Calculated properties

According to hybrid DFT (HSE06), the silicon self-interstitial (Si<sub>i</sub>) in β-Si<sub>3</sub>N<sub>4</sub> (net spin 0 μB at charge -2 and 1 μB at charge -3) has a (−2/−3) charge transition level above the VBM of 4.92 eV and a (−2/−3) charge transition level below the CBM of 0.84 eV.
At the DFT (r2SCAN) level, Au on Mg's site in MgO in Fm-3m (in its lowest form at each charge) (remark: the spin is unsure; not checked against measurements) shows a (+1/0) charge transition level above the VBM of 1.82 eV, a pressure coefficient of ε(+1/0) − E<sub>V</sub> of 15 meV/GPa and a linear pressure coefficient of E<sub>CBM</sub> − ε(+1/0) of 46 meV/GPa.
At the DD-RSH-CAM level, a substitutional indium impurity at the hafnium site (In<sub>Hf</sub>) in hafnon (HfSiO<sub>4</sub>) (remark: a lower state may be missing; the carriers may be the host's own; a charge may not be stable; this method missed its lab check) shows a (−1/−2) charge transition level above the VBM of 8.22 eV and a (−1/−2) charge transition level below the CBM of 0.65 eV.
According to r²SCAN with HSE06 band edges, manganese at an interstitial site (Mn<sub>i</sub>) in wurtzite AlN (remark: a lower state may be missing; less sure for a partly filled d or f shell; a charge may not be stable; an unsure finite-size correction; the host's gap may be too narrow) has a (+4/+3) charge transition level above the VBM of 0.30 eV and a (+4/+3) charge transition level below the CBM of 5.30 eV.
According to DD-RSH-CAM, nickel at an interstitial site (Ni<sub>i</sub>) in tetragonal BaTiO<sub>3</sub> in P4mm (remark: the perfect host is probably unstable at 0 K; not converged with the cell's size; a lower state may be missing; less sure for a partly filled d or f shell; a charge may not be stable; this method missed its lab check) has a (+4/+3) charge transition level above the VBM of 0.06 eV and a (+4/+3) charge transition level below the CBM of 4.28 eV.
According to DD-RSH-CAM, Co on Sc's site in ScAl7N8 in Cm (an ordered alloy) (remark: less sure for a partly filled d or f shell; the carriers may be the host's own; a charge may not be stable; this method missed its lab check) has a (+3/+1) charge transition level above the VBM of 0.32 eV and a (+3/+1) charge transition level below the CBM of 5.69 eV.
At the r²SCAN+rVV10 + spin-orbit coupling level, (Nb_WV_Se) pair in suspended monolayer 2H-WSe<sub>2</sub> (remark: a carrier spreads over the cell; such values missed their lab check) shows a (0/−1) charge transition level above the VBM of 0.36 eV, a (0/−1) charge transition level below the CBM of 1.06 eV and a vacuum-referenced (0/-1) charge transition level of -4.73 eV.
At the HISS level, a vacancy of O in HfZrO4 in Pc (on the O site with 2 Hf + 1 Zr neighbours at a mean 2.11 Å, net spin 0 μB at charge +2 and 1 μB at charge +1) (remark: this method missed its lab check) shows a (+2/+1) charge transition level above the VBM of 4.39 eV and a (+2/+1) charge transition level below the CBM of 2.11 eV.